With r²SCAN shifted to the HSE06 gap, we obtain for Y2BiRuO8 [Cmmm] a long-wavelength limit of the optical refractive index n∞ of 2.53, an optical dielectric constant of 6.39, a refractive index at a wavelength of 589 nm of 2.84, a static electronic birefringence of 0.697, a double refraction for 589 nm light of 1.069 and an E_onset (direct absorption, α = 1/μm) of 1.69 eV.

With r²SCAN+rVV10 shifted to the HSE06 gap, we obtain for KBiHgBr6 [P312] a long-wavelength limit of the optical refractive index n∞ of 2.02, an optical dielectric constant of 4.09, a refractive index at a wavelength of 589 nm of 2.11, a static electronic birefringence of 0.028, a double refraction for 589 nm light of 0.034 and an Abbe number of 16.

With r²SCAN+rVV10 shifted to the HSE06 gap, we obtain for KNaVSe3 [C2/c] a long-wavelength limit of the optical refractive index n∞ of 2.52, an optical dielectric constant of 6.37, a refractive index at a wavelength of 589 nm of 2.94, a static electronic birefringence of 0.373, a double refraction for 589 nm light of 0.572 and an E_onset (direct absorption, α = 1/μm) of 1.43 eV.

Calculations on Cs3KHg2Cl8 [P-3m1] with r²SCAN+rVV10 shifted to the HSE06 gap yield a long-wavelength limit of the optical refractive index n∞ of 1.68, an optical dielectric constant of 2.82, a refractive index at a wavelength of 589 nm of 1.71, a static electronic birefringence of 0.078, a double refraction for 589 nm light of 0.085 and an Abbe number of 31.

With r²SCAN+rVV10 shifted to the HSE06 gap, we obtain for N2O4 [P-1] a long-wavelength limit of the optical refractive index n∞ of 1.78, an optical dielectric constant of 3.17, a refractive index at a wavelength of 589 nm of 1.83, a static electronic birefringence of 0.695, a double refraction for 589 nm light of 0.741 and an Abbe number of 22.

With r²SCAN+rVV10 shifted to the HSE06 gap, we obtain for C14H14AgClN4O6 [C2/c] a long-wavelength limit of the optical refractive index n∞ of 1.77, an optical dielectric constant of 3.15, a refractive index at a wavelength of 589 nm of 1.82, a static electronic birefringence of 0.250, a double refraction for 589 nm light of 0.283 and an Abbe number of 25.

With r²SCAN shifted to the HSE06 gap, we obtain for In4Sn3O12 [P-1] a long-wavelength limit of the optical refractive index n∞ of 2.01, an optical dielectric constant of 4.02, a refractive index at a wavelength of 589 nm of 2.06, a static electronic birefringence of 0.007, a double refraction for 589 nm light of 0.006 and an Abbe number of 21.

With r²SCAN shifted to the HSE06 gap, we obtain for Na5YW4O16 [I41/a] a long-wavelength limit of the optical refractive index n∞ of 1.83, an optical dielectric constant of 3.37, a refractive index at a wavelength of 589 nm of 1.87, a static electronic birefringence of 0.004, a double refraction for 589 nm light of 0.004 and an Abbe number of 39.

With r²SCAN+U+rVV10 shifted to the HSE06 gap, we obtain for RbTi2Cl6 [C2/m] a long-wavelength limit of the optical refractive index n∞ of 2.08, an optical dielectric constant of 4.31, a refractive index at a wavelength of 589 nm of 1.59, a static electronic birefringence of 0.871, a double refraction for 589 nm light of 0.608 and an E_onset (direct absorption, α = 1/μm) of 0.99 eV.

Calculations on PaHBr6 [P-1] with r²SCAN+rVV10 shifted to the HSE06 gap yield a long-wavelength limit of the optical refractive index n∞ of 1.97, an optical dielectric constant of 3.88, a refractive index at a wavelength of 589 nm of 2.05, a static electronic birefringence of 0.244, a double refraction for 589 nm light of 0.279 and an Abbe number of 16.

Calculations on Rb6H4Se [Cmcm] with r²SCAN+rVV10 shifted to the HSE06 gap yield a long-wavelength limit of the optical refractive index n∞ of 1.73, an optical dielectric constant of 2.98, a refractive index at a wavelength of 589 nm of 1.80, a static electronic birefringence of 0.027, a double refraction for 589 nm light of 0.039 and an Abbe number of 13.

Calculations on NiTiO3 [P1] with r²SCAN+U shifted to the HSE06 gap yield a long-wavelength limit of the optical refractive index n∞ of 2.26, an optical dielectric constant of 5.12, a refractive index at a wavelength of 589 nm of 2.35, a static electronic birefringence of 0.094, a double refraction for 589 nm light of 0.103 and an Abbe number of 20.

With r²SCAN+U shifted to the HSE06 gap, we obtain for Ca3V5O12 [C2/c] a long-wavelength limit of the optical refractive index n∞ of 2.23, an optical dielectric constant of 4.96, a refractive index at a wavelength of 589 nm of 2.66, a static electronic birefringence of 0.063, a double refraction for 589 nm light of 0.252 and an E_onset (direct absorption, α = 1/μm) of 2.14 eV.

With r²SCAN+U shifted to the HSE06 gap, we obtain for Na2Ni3F8 [C2/m] a long-wavelength limit of the optical refractive index n∞ of 1.45, an optical dielectric constant of 2.10, a refractive index at a wavelength of 589 nm of 1.46, a static electronic birefringence of 0.023, a double refraction for 589 nm light of 0.024 and an Abbe number of 73.

With r²SCAN+rVV10 shifted to the HSE06 gap, we obtain for C6H12N2O4 [P21] a long-wavelength limit of the optical refractive index n∞ of 1.59, an optical dielectric constant of 2.54, a refractive index at a wavelength of 589 nm of 1.61, a static electronic birefringence of 0.022, a double refraction for 589 nm light of 0.023 and an Abbe number of 58.

Calculations on Rb3AgPu2O9 [P-3m1] with r²SCAN shifted to the HSE06 gap yield a long-wavelength limit of the optical refractive index n∞ of 2.45, an optical dielectric constant of 5.99, a refractive index at a wavelength of 589 nm of 2.80, a static electronic birefringence of 0.036, a double refraction for 589 nm light of 0.109 and an E_onset (direct absorption, α = 1/μm) of 2.29 eV.

With r²SCAN+rVV10 shifted to the HSE06 gap, we obtain for K2Ce2MnSe6 [C2/m] a long-wavelength limit of the optical refractive index n∞ of 2.59, an optical dielectric constant of 6.71, a refractive index at a wavelength of 589 nm of 2.31, a static electronic birefringence of 0.528, a double refraction for 589 nm light of 0.519 and an E_onset (direct absorption, α = 1/μm) of 1.44 eV.

Calculations on CuPtSbS3 [P212121] with r²SCAN shifted to the HSE06 gap yield a long-wavelength limit of the optical refractive index n∞ of 3.82, an optical dielectric constant of 14.6, a refractive index at a wavelength of 589 nm of 4.18, a static electronic birefringence of 0.379, a double refraction for 589 nm light of 0.345 and an E_onset (direct absorption, α = 1/μm) of 1.44 eV.

With r²SCAN shifted to the HSE06 gap, we obtain for Ba2AgSbO6 [I4/m] a long-wavelength limit of the optical refractive index n∞ of 2.53, an optical dielectric constant of 6.41, a refractive index at a wavelength of 589 nm of 3.62, a static electronic birefringence of 0.508, a double refraction for 589 nm light of 0.544 and an E_onset (direct absorption, α = 1/μm) of 2.04 eV.

Calculations on Sr4PbO5 [I4] with r²SCAN shifted to the HSE06 gap + SOC yield a long-wavelength limit of the optical refractive index n∞ of 2.08, an optical dielectric constant of 4.34, a refractive index at a wavelength of 589 nm of 2.18, a static electronic birefringence of 0.020, a double refraction for 589 nm light of 0.045 and an Abbe number of 14.

Calculations on Rb4InI5 [I4] with r²SCAN+rVV10 shifted to the HSE06 gap yield a long-wavelength limit of the optical refractive index n∞ of 1.85, an optical dielectric constant of 3.44, a refractive index at a wavelength of 589 nm of 1.93, a static electronic birefringence of 0.026, a double refraction for 589 nm light of 0.053 and an Abbe number of 14.

With r²SCAN+rVV10 shifted to the HSE06 gap, we obtain for Rb2Ac2ZrS6 [C2/m] a long-wavelength limit of the optical refractive index n∞ of 2.15, an optical dielectric constant of 4.64, a refractive index at a wavelength of 589 nm of 2.28, a static electronic birefringence of 0.151, a double refraction for 589 nm light of 0.198 and an Abbe number of 11.

With r²SCAN shifted to the HSE06 gap, we obtain for CaNpZrO6 [P-31c] a long-wavelength limit of the optical refractive index n∞ of 2.01, an optical dielectric constant of 4.03, a refractive index at a wavelength of 589 nm of 2.06, a static electronic birefringence of 0.214, a double refraction for 589 nm light of 0.234 and an Abbe number of 30.

Calculations on CsK2SrCl5 [Immm] with r²SCAN+rVV10 shifted to the HSE06 gap yield a long-wavelength limit of the optical refractive index n∞ of 1.56, an optical dielectric constant of 2.44, a refractive index at a wavelength of 589 nm of 1.58, a static electronic birefringence of 0.011, a double refraction for 589 nm light of 0.012 and an Abbe number of 47.